Simulation summary

We ran r²SCAN on the Σ3 [1-10](112) symmetric tilt grain boundary in RhAl of CsCl type, doped with C on an interstitial site (most energetically favourable interstice, solute density of one atom per 0.87 nm²) (remark: not checked against measurements) and found that its segregation energy from an interstitial site in bulk RhAl (negative if bound) is -2.05 eV.